First-principles data

Crystal	Symmetry	Method	Remark	Ratio of bulk to shear moduli (K/G)	Longitudinal wave speed cL [km s⁻¹]	S-wave velocity VS [km s⁻¹]	Average elastic wave velocity vm [km s⁻¹]	Debye temperature [K]	Lower limit of lattice thermal conductivity [W/mK]
lanthanum iron platinum oxide La₂FePtO₆	P-1, triclinic	r²SCAN+U	-	4.78	4.96	2.00	2.27	290	0.92
barium rhodium niobium oxide BaRhNbO₆	C2, monoclinic	DFT (r2SCAN)	-	2.22	4.88	2.59	2.89	348	0.91
ordered Zr₀.₂₅Ti₀.₇₅	Pmmn, orthorhombic	DFT (r2SCAN)	metallic, and in good metals electrons carry most of the heat	2.44	5.71	2.94	3.29	368	0.91
Al₅Sb₃Se₃	Pmm2, orthorhombic	r²SCAN+rVV10	-	1.85	4.18	2.34	2.61	256	0.54
intermetallic Cu₆Zn₅Al	Cmmm, orthorhombic	DFT (r2SCAN)	metallic, and in good metals electrons carry most of the heat	3.06	4.89	2.33	2.62	337	0.99
magnesium rhodium tin silicide Mg₄Rh₂SnSi	P-6m2, hexagonal	DFT (r2SCAN)	metallic, and in good metals electrons carry most of the heat	1.89	5.59	3.11	3.47	393	0.96
ScZr2NiCu2Ga3	Amm2	DFT (r2SCAN)	metallic, and in good metals electrons carry most of the heat	2.77	5.19	2.56	2.88	340	0.91
Ba2Ni2Sb2N	C2/m	DFT (r2SCAN)	metallic, and in good metals electrons carry most of the heat	2.07	3.67	1.99	2.22	229	0.51
CoPdGa2	P4/mmm	DFT (r2SCAN)	metallic, and in good metals electrons carry most of the heat	2.77	5.07	2.50	2.81	355	1.0
La6N3SeS2	C2/m	DFT (r2SCAN)	metallic, and in good metals electrons carry most of the heat	2.01	5.12	2.80	3.12	331	0.75
Ca₂YW₂O₈(AsO₄)	I4₁/a, tetragonal	DFT (r2SCAN)	-	2.60	5.33	2.69	3.01	387	1.1
intermetallic YMg₂Pt₉	P4/mmm, tetragonal	DFT (r2SCAN)	metallic, and in good metals electrons carry most of the heat	2.52	4.27	2.18	2.44	289	0.76
barium zirconium titanium oxide Ba₄ZrTi₃O₁₂	R-3m, rhombohedral	DFT (r2SCAN)	-	2.27	6.17	3.25	3.63	448	1.2
TaNb2Ru3	Pmma	DFT (r2SCAN)	metallic, and in good metals electrons carry most of the heat	2.74	5.64	2.79	3.14	372	0.99
La2Zr2O5Se2	I4/mmm	DFT (r2SCAN)	-	2.21	5.65	3.00	3.36	376	0.92
BaAl2Se2S2	Cccm	r²SCAN+rVV10	-	1.71	4.20	2.41	2.67	265	0.56
intermetallic Zr₃Al₂	P4/mbm, tetragonal	DFT (r2SCAN)	metallic, and in good metals electrons carry most of the heat	1.53	6.28	3.71	4.11	447	1.0
intermetallic V₅Ga₃	I-4m2, tetragonal	DFT (r2SCAN)	metallic, and in good metals electrons carry most of the heat	2.67	6.03	3.01	3.38	422	1.2
lanthanum scandium germanide LaSc₂Ge₄	Immm, orthorhombic	DFT (r2SCAN)	metallic, and in good metals electrons carry most of the heat	1.97	4.81	2.65	2.95	315	0.72
TiRuSi	Pnma	DFT (r2SCAN)	metallic, and in good metals electrons carry most of the heat	2.42	6.79	3.50	3.92	480	1.3
Y₂Co(SO₄)₂(TeO₃)₂	P-1, triclinic	r²SCAN+U	-	1.42	4.04	2.44	2.70	330	0.84
ScMn6Al6	Imm2	DFT (r2SCAN)	metallic, and in good metals electrons carry most of the heat	1.15	6.59	4.18	4.59	553	1.4
Sc4MgPd2Ag	R-3m	DFT (r2SCAN)	metallic, and in good metals electrons carry most of the heat	3.44	4.74	2.17	2.45	271	0.70
NdMo2SbO9	C2/c	DFT (r2SCAN)	-	1.89	4.15	2.31	2.57	301	0.75
intermetallic Ba₃Mg₄Au₄	Immm, orthorhombic	DFT (r2SCAN)	metallic, and in good metals electrons carry most of the heat	2.39	3.00	1.56	1.74	173	0.38
La₂GeS₅	P2₁/c, monoclinic	DFT (r2SCAN)	-	2.08	4.70	2.55	2.84	293	0.65
vanadium rhodium zinc germanide VRh₄Zn₂Ge	P4/mmm, tetragonal	DFT (r2SCAN)	metallic, and in good metals electrons carry most of the heat	2.79	5.52	2.72	3.05	382	1.1
BaPd3Cu2	P6/mmm	DFT (r2SCAN)	metallic, and in good metals electrons carry most of the heat	2.32	4.31	2.26	2.52	286	0.71
magnesium palladium telluride MgPd₆Te₂	P-62m, hexagonal	DFT (r2SCAN)	metallic, and in good metals electrons carry most of the heat	5.97	3.86	1.43	1.62	187	0.56
strontium calcium indium oxide SrCaIn₄O₈	R3m, rhombohedral	DFT (r2SCAN)	-	3.70	5.48	2.44	2.76	335	0.96
intermetallic CaLa₂Pt₉	R-3m, rhombohedral	DFT (r2SCAN)	metallic, and in good metals electrons carry most of the heat	3.19	3.96	1.86	2.10	233	0.60
calcium zinc silicide Ca₄Zn₃Si	Pmm2, orthorhombic	DFT (r2SCAN)	metallic, and in good metals electrons carry most of the heat	1.66	4.77	2.75	3.06	308	0.66